Computed values

AlB2-type BaGa2 by DFT (LDA) -> heat of formation -0.6 eV/atom